DFT results

Q: What does optB88-vdW//rev-vdW-DF2 give for the transfer of one hydrogen atom from N$_2$H$_4$* to the surface, leaving NH$_2$NH*, on Ru(10$\bar{1}$5) initially covered with 1.8 EtCp groups/nm² (supercell area of 1.69 nm²) (remark: the same calculation in rev-vdW-DF2 missed its lab check on clean surfaces' barriers; the clean surface's cell may differ in width)?
A: The transition-state destabilisation relative to the clean surface, both energies referenced to the gas (positive = less stable) is 0.47 eV.

Task: estimate the r2SCAN+rVV10//rev-vdW-DF2 result for the reaction Mo((CH3)3CN)2Cl2* + H* → Mo((CH3)3CN)2Cl* + HCl* on Mo(110) precovered with 11.4 H per nm² (1.75 nm² cell) (remark: the same calculation in rev-vdW-DF2 missed its lab check on clean surfaces' barriers; the clean surface was searched harder than the layer; only an estimate, as no saddle converged; the clean surface's cell may differ in width; the clean surface's value is doubtful).
Answer: transition-state destabilisation relative to the clean surface, both energies referenced to the gas (positive = less stable) 1.90 eV

Q: What does RPBE//rev-vdW-DF2 give for the reaction Ir(C2H4)2(acac)* → Ir(C2H4)(acac)* + C2H4* on Ir(111) precovered with 23.0 B per nm² (1.61 nm² cell, acac: acetylacetonate) (remark: the layer has a lower arrangement that the search missed; the search may have missed a lower arrangement of the layer; DFT didn't follow the whole path; the clean surface's value is doubtful; it binds differently on the clean surface)?
A: The transition-state destabilisation relative to the clean surface, both energies referenced to the gas (positive = less stable) is -0.10 eV.

Q: What does RPBE//rev-vdW-DF2 give for SiH$_4$* + Br* → SiH$_3$* + HBr* on Si-terminated tetragonal MoSi$_2$(112) at a precoverage of 6.5 Br/nm² (supercell area of 1.24 nm²) (remark: the layer has a lower arrangement that the search missed; the surface itself rearranges; the layer rearranges into a higher form than its reference, and a lower one may exist)?
A: The transition-state destabilisation relative to the clean surface, both energies referenced to the gas (positive = less stable) is 2.20 eV.

Q: What does rev-vdW-DF2 give for the reaction MoO2Cl2* → MoO2Cl* + Cl* on Si-terminated Mo3Si(110) precovered with 17.7 Mo per nm² (1.35 nm² cell) (remark: this method missed its lab check on clean surfaces' barriers; the clean surface's value is doubtful)?
A: The transition-state destabilisation relative to the clean surface, both energies referenced to the gas (positive = less stable) is -4.64 eV.

Task: estimate the rev-vdW-DF2 result for the reaction Ru(acac)2(CO)2* → Ru(acac)2(CO)* + CO* on Al-terminated RuAl(100) precovered with 2.5 CH3 per nm² (1.61 nm² cell, acac: acetylacetonate) (remark: this method missed its lab check on clean surfaces' barriers; the clean surface was searched harder than the layer; it binds differently on the clean surface).
Answer: transition-state destabilisation relative to the clean surface, both energies referenced to the gas (positive = less stable) -1.35 eV

Q: What does r2SCAN+rVV10//rev-vdW-DF2 give for SiH$_3$CH$_3$* → CH$_3$* + SiH$_3$* on Si-terminated NiSi$_2$(111) with 15.6 preadsorbed Si atoms/nm² (supercell area of 1.15 nm²) (remark: the same calculation in rev-vdW-DF2 missed its lab check on clean surfaces' barriers; it binds differently on the clean surface)?
A: The transition-state destabilisation relative to the clean surface, both energies referenced to the gas (positive = less stable) is 0.32 eV.

Q: What does optB88-vdW//rev-vdW-DF2 give for the reaction Al(N(CH3)2)3* → Al(N(CH3)2)2* + N(CH3)2* on Al/Ni-terminated NiAl(110) precovered with 3.0 (EtCp) per nm² (supercell area of 1.64 nm²) (remark: the same calculation in rev-vdW-DF2 missed its lab check on clean surfaces' barriers; the layer rearranges into a higher form than its reference, and a lower one may exist; it binds differently on the clean surface)?
A: The transition-state destabilisation relative to the clean surface, both energies referenced to the gas (positive = less stable) is 3.00 eV.